{"formula": "AuCo2Y3", "sg": "P4/mmm, No. 123", "xc": "r2SCAN", "resistivity times mean free path along worst axis [×10⁻¹⁶ Ω m²]": 46.2}
{"formula": "Au4SbSn2", "sg": "P21/m, No. 11", "xc": "r2SCAN", "resistivity times mean free path along worst axis [×10⁻¹⁶ Ω m²]": 18.3}
{"formula": "Cr4Ga3N3Zr2", "sg": "C2/c, No. 15", "xc": "r2SCAN", "resistivity times mean free path along worst axis [×10⁻¹⁶ Ω m²]": 88.9}
{"formula": "CoGeSc", "sg": "Pnma, No. 62", "xc": "r2SCAN", "resistivity times mean free path along worst axis [×10⁻¹⁶ Ω m²]": 58.6}
{"formula": "LiMgCd6", "sg": "P-6m2", "xc": "r2SCAN", "resistivity times mean free path along worst axis [×10⁻¹⁶ Ω m²]": 13.7}
{"formula": "La2Rh2Sn", "sg": "P4/mbm, No. 127", "xc": "r2SCAN", "resistivity times mean free path along worst axis [×10⁻¹⁶ Ω m²]": 20.6}
{"formula": "Ni2Se2Y5", "sg": "Cmce, No. 64", "xc": "r2SCAN", "resistivity times mean free path along worst axis [×10⁻¹⁶ Ω m²]": 60.5}
{"formula": "Mg2MnNi2", "sg": "Immm, No. 71", "xc": "r2SCAN", "resistivity times mean free path along worst axis [×10⁻¹⁶ Ω m²]": 14.6, "spin polarisation of current [%]": 37}
{"formula": "Pt4Rh2Ta", "sg": "C2/m, No. 12", "xc": "r2SCAN", "resistivity times mean free path along worst axis [×10⁻¹⁶ Ω m²]": 15.0}
{"formula": "Ag13Ga2", "sg": "P-1, No. 2", "xc": "r2SCAN", "resistivity times mean free path along worst axis [×10⁻¹⁶ Ω m²]": 13.4}
{"formula": "YZrCu2Ga2", "sg": "P-6m2", "xc": "r2SCAN", "resistivity times mean free path along worst axis [×10⁻¹⁶ Ω m²]": 23.7, "spin polarisation of current [%]": -8}
{"formula": "ordered Ba1.5Ca0.5LaTe3", "sg": "C2/m, No. 12", "xc": "r²SCAN+rVV10", "resistivity times mean free path along worst axis [×10⁻¹⁶ Ω m²]": 35.2}
{"formula": "Ca4GeAs", "sg": "P4/mmm", "xc": "r2SCAN", "resistivity times mean free path along worst axis [×10⁻¹⁶ Ω m²]": 33.4}
{"formula": "IrSr2Zn", "sg": "Amm2, No. 38", "xc": "r2SCAN", "resistivity times mean free path along worst axis [×10⁻¹⁶ Ω m²]": 43.5}
{"formula": "InMg5Pt4", "sg": "P4/mmm, No. 123", "xc": "r2SCAN", "resistivity times mean free path along worst axis [×10⁻¹⁶ Ω m²]": 14.2}
{"formula": "La2Pd3PtAl2", "sg": "P3m1", "xc": "r2SCAN", "resistivity times mean free path along worst axis [×10⁻¹⁶ Ω m²]": 20.5}
{"formula": "AgTi5Zn4", "sg": "P4/mmm, No. 123", "xc": "r2SCAN", "resistivity times mean free path along worst axis [×10⁻¹⁶ Ω m²]": 69.4}
{"formula": "Co2Ir5Ru2", "sg": "P-1, No. 2", "xc": "r2SCAN", "resistivity times mean free path along worst axis [×10⁻¹⁶ Ω m²]": 14.3}
{"formula": "Ag2Ga4Mg3Zn2", "sg": "P-3m1, No. 164", "xc": "r2SCAN", "resistivity times mean free path along worst axis [×10⁻¹⁶ Ω m²]": 17.3}
{"formula": "La3YAu2", "sg": "Pmc21", "xc": "r2SCAN", "resistivity times mean free path along worst axis [×10⁻¹⁶ Ω m²]": 42.2}
{"formula": "N3Ta32", "sg": "P2/m, No. 10", "xc": "r2SCAN", "resistivity times mean free path along worst axis [×10⁻¹⁶ Ω m²]": 23.3}
{"formula": "PSb2Ti6", "sg": "P-62m, No. 189", "xc": "r2SCAN", "resistivity times mean free path along worst axis [×10⁻¹⁶ Ω m²]": 29.8}
{"formula": "Ni2NbGa", "sg": "P63/mmc", "xc": "r2SCAN", "resistivity times mean free path along worst axis [×10⁻¹⁶ Ω m²]": 28.4, "spin polarisation of current [%]": 16}
{"formula": "ZrCu5", "sg": "P6/mmm", "xc": "r2SCAN", "resistivity times mean free path along worst axis [×10⁻¹⁶ Ω m²]": 9.78}